Calculated properties

Ge vacancy in InGeSe (R-3m) was studied in r2SCAN+rVV10 with HSE06 band edges, where its zero-phonon line for hole capture in charge state -2 equals 0.47 eV, its E_rel (h⁺ capture at q = -2) equals 0.19 eV, its avg. phonon energy (h⁺ capture at q = -2) equals 22 meV, its lower bound on the Huang–Rhys factor S for hole capture in charge state -2 equals 8.6, its classical barrier for nonradiative hole capture in charge state -2 equals 0.10 eV and its E_em (radiative h⁺ capture, initial charge -2) equals 0.28 eV.
The (103) surface of YRu2P2 (I4/mmm) (ending in Ru over P) was studied in DFT-r2SCAN, where its E_vac − E_F equals 3.97 eV.
Within DFT-r2SCAN, a random alloy of Ta3B0.5Ga1.5 (P4/mbm) is found to have an enthalpy of formation of -0.39 eV/atom.
Within DFT-HSE06, the LaY3O6(110) surface (Ia-3) (outermost layer YO, subsurface O and Y2O2, from the bulk band edges) is found to have an ionization potential (IP) of 5.75 eV.
Within r2SCAN with HSE06 band edges, a fluorine-on-oxygen antisite defect in Sr2TiO3F2 (P4/nmm) (4f site at (0.75, 0.25, 0.29), at the chemical potential limit giving the lowest defect formation energy) (remark: further charges may be stable) is found to have a defect formation energy at mid-gap of -0.74 eV.
the BaYMn2O5(101) surface (P4/mmm) (outermost layer half a layer of Ba, subsurface O) was studied in DFT-r2SCAN, where its local magnetic moment of the topmost Mn atoms equals 3.82 Bohr magnetons.
Interstitial H in HoCuS2 (Pnma) was studied in DFT-HSE06 (remark: 4f levels left out), where its (+/−) charge transition level above the VBM equals 1.57 eV and its (+/−) charge transition level below the CBM equals 1.06 eV.
Within DFT-HSE06, Mg vacancy in CaMg(AsO4)F (C2/c) is found to have a (3+/2+) charge transition level above the VBM of 0.57 eV, a (3+/2+) charge transition level below the CBM of 5.75 eV, a (2+/2−) charge transition level above the VBM of 1.71 eV and a (2+/2−) charge transition level below the CBM of 4.61 eV.
A dilute Ir solute in fct CoPt was studied in DFT-r2SCAN (remark: it replaces Pt), where its dissolution enthalpy under solute-saturated conditions equals 0.33 eV, its volume change equals -0.7 Å³ per solute atom and its impurity magnetic moment equals 0.8 Bohr magnetons.
The (001) surface of chalcopyrite ZnGeP2 (I-42d) (ending in half a plane of P over ZnGe, from the bulk band edges) was studied in DFT-HSE06, where its CBM depth below vacuum equals 3.93 eV. In the lab, ZnGeP2 (I-42d) shows an electron affinity of 3.58 eV.
Within r2SCAN with HSE06 band edges, a vacancy on the nitrogen sublattice in Li2CN2 (I4/mmm) is found to have an unpaired electron number in the q = +1 state of 0.00, an unpaired electron number in the q = 0 state of 1 and an unpaired electron number in the q = -1 state of 2.
Within DFT-r2SCAN, the YRhSn(11-21) surface (P-62m) (outermost layer RhSn, subsurface Y and, on the other side, outermost layer 2 Rh, subsurface 2 Y) is found to have an average surface energy of the two slab faces of 1.20 J m⁻² and an average isotropic surface stress (positive = tensile) of 1.6 N/m.